Computed values

Task: estimate the r²SCAN+U result for Ce4U3O12 [P-3m1, #164].
Answer: D_calc 8.64 g/cm^3 and formation energy with respect to competing phases 18 meV per atom